Calculated properties

RPA@PBEsol predicts that Ni₃Si₂ (space group R-3m) (remark: doubtful: it includes the strain energy of another functional's geometry) has an energy of formation of -0.37 eV/atom. Experiment gives Ni3Si2 (orthorhombic, Cmc21) a formation enthalpy of -224 kJ/mol (298 K). DFT (PBEsol) predicts that Y₂NiZnSi₂ (space group Pmm2) has an energy of formation of -0.77 eV/atom. PET-OMAD-S (machine-learned potential) predicts that ordered InTe₀.₅S₀.₅ (space group Pmn2₁) has an energy of formation of -0.36 eV/atom. BLYP gives Cd₂HgMnS₄ (space group R3m) (remark: not the ground state; doubtful: it includes the strain energy of another functional's geometry) an energy of formation of -0.67 eV/atom. PET-OMat-S (machine-learned potential) predicts that Ga3SbTe2 (space group P-3m1) has an energy of formation of -0.10 eV/atom. RPA@r²SCAN gives LiBeZrAu (space group F-43m) an energy of formation of -0.23 eV/atom. r2SCAN meta-GGA gives ordered BaTe₀.₂₅Se₀.₇₅ (space group R-3m) an energy of formation of -2.31 eV/atom. r²SCAN+D3(BJ)-ATM predicts that Ti₄InGeN₂ (space group P-6m2) has an energy of formation of -1.29 eV/atom. PBEsol+D3 gives Mg₂Ga (space group P6₃/mmc) an energy of formation of -0.10 eV/atom. In experiments on Mg2Ga (P-62c), the formation enthalpy is -35.1 kJ/mol (referred to solid Mg and solid Ga). r2SCAN meta-GGA gives Zn₂SnGeP₄ (space group I-4) an energy of formation of -0.27 eV/atom. GAM predicts that LiSrAs (space group P4/nmm) has an energy of formation of -0.60 eV/atom. AM05 gives Zn₂SiO₄-II an energy of formation of -2.00 eV/atom. Experimentally, Zn2SiO4 (R-3) has a formation enthalpy of -1636.7 kJ/mol (298 K). HSE06 hybrid DFT predicts that Hf₄Ni₄AlGaSb₂ (space group I-4) has an energy of formation of -0.75 eV/atom. r²SCAN+D3(BJ)-ATM predicts that Ga₄Al₄P₃As₅ (space group Cm) has an energy of formation of -0.56 eV/atom. r²SCAN+SOC gives ZrNb₂C₂ (space group Immm) an energy of formation of -0.79 eV/atom. DFT (PBEsol) predicts that Hf2PdAu (space group Fm-3m) has an energy of formation of -0.52 eV/atom. DFT (PBEsol) gives Cd₃STeSe (space group Cm) an energy of formation of -0.50 eV/atom. r²SCAN+SOC predicts that Mo₂SnP (space group Pmn2₁) has an energy of formation of -0.15 eV/atom. HSE06 hybrid DFT predicts that Cs₃RbNi₂O₄ (space group Amm2) has an energy of formation of -1.27 eV/atom. MACE-MPA-0 (machine-learned potential) predicts that Sc₃PdAl₃Si₂ (space group P-62m) has an energy of formation of -0.81 eV/atom. HSE06 hybrid DFT predicts that Rh₃Zn₂Sb (space group P-3m1) has an energy of formation of -0.67 eV/atom. r²SCAN+D3(BJ) predicts that AgHg₂InS₄ (space group I-42m) has an energy of formation of -0.44 eV/atom. r²SCAN+SOC gives TaZr₂TiN₄ (space group Pmm2) (remark: doubtful: it includes the strain energy of another functional's geometry) an energy of formation of -1.69 eV/atom. RPA@r²SCAN gives AlMo₅ (space group Cmmm) an energy of formation of -0.06 eV/atom. HSE06 hybrid DFT gives CaNa₂SiSTe₃ (space group Cm) an energy of formation of -1.03 eV/atom. DFT-LDA predicts that Pb₃ZnSTe₃ (space group Amm2) has an energy of formation of -0.35 eV/atom. HSE06 hybrid DFT gives BaCaIn₂AsP (space group C2/m) an energy of formation of -0.74 eV/atom. r2SCAN meta-GGA predicts that Rb2KBr3 (space group P-3m1) has an energy of formation of -2.08 eV/atom. r²SCAN+D3(BJ)-ATM gives Cs₂ZnCl₄ (space group I4/mmm) an energy of formation of -1.97 eV/atom. In the lab, Cs2ZnCl4 (Pnma) shows a formation enthalpy of -1340.5 kJ/mol (298.2 K, solution calorimetry). r2SCAN meta-GGA predicts that Ba₃La₄Se₉ (space group R3) has an energy of formation of -2.29 eV/atom. rVV10 gives BiGa₃S₂Te₄ (space group R3m) an energy of formation of -0.22 eV/atom. AM05 gives YRuIrSi₂ (space group I-4m2) an energy of formation of -1.06 eV/atom.